Computed values

3R-molybdenum disulfide in #160, 2D sheet, 2-layer-thick film | r2SCAN (remark: doubtful) | electron band mass: 0.47 m0